Crystal & Space group & Functional & Result \\
\hline
Ta7Nb9 & Pm-3m & r2SCAN meta-GGA & density of states at the Fermi level with spin-orbit coupling 1.34 per eV per atom; atomization energy per atom with SOC 6.86 eV atom⁻¹ \\
TaNi15Cu4 & P4/mmm & r2SCAN meta-GGA & total magnetic moment per atom 0.32 μ_B/atom \\
Pu2Rh3P & R-3m & r2SCAN meta-GGA & total magnetic moment per atom 0.00 μ_B/atom \\
MnGeF6 & P21/c & r2SCAN+U & energy above the hull (EAH) 0.0 meV/atom; density ρ 3.81 g/cm3 \\
calcium dodecahydro-closo-dodecaborate & C2/c & r2SCAN shifted to the HSE06 gap & photon energy at which the direct absorption coefficient reaches 1 μm⁻¹ 6.63 eV; calculated excess of the optical onset over the energy gap 0.25 eV; photon energy at which the direct absorption coefficient reaches 10 μm⁻¹ 6.93 eV; optical absorption coefficient for vertical transitions at a wavelength of 589 nm 0.00 per μm; maximum theoretical PV efficiency for a 0.5-micrometer-thick absorber (direct absorption only) 0.0 % \\
Li2CuF6 & Pnnm & r2SCAN meta-GGA & NN Cu–F separation 1.75 Å; NN Li–F separation 1.92 Å \\
Tl2Cr2TiSe6 & C2/m & r2SCAN+rVV10 shifted to the HSE06 gap & zero-frequency electronic refractive index 3.51; ε_inf 12.3; RI at 589 nm 3.68; Δn (long-wavelength limit) 0.167; birefringence at 589 nm 0.374; photon energy at which the direct absorption coefficient reaches 1 μm⁻¹ 1.05 eV \\
Na3Ba2B6O12F & P6_3/m & r2SCAN meta-GGA & compression modulus 56 GPa \\
NiRhGa2 & P4/mmm & r2SCAN meta-GGA & volume per atom 12.9 Å3/atom \\
NaLi8NSe3 & Pm-3m & r2SCAN meta-GGA & ΔHf -1.10 eV atom⁻¹ \\
BaSrSiO4 & P2_1/m & r2SCAN meta-GGA & electron effective mass for density of states calculations 0.51 m0; electron effective density of states (Nc) at 300 K 9e+18 per cm³; energy distance from the lowest conduction band to the next 0.70 eV; effective mass (holes) 6.8 m0; mdh* 11 m0; effective valence band density of states (300 K) 9e+20 per cm³ \\
V5Ga3 & I4/mcm & r2SCAN meta-GGA & DOS at EF 0.22 per eV per atom \\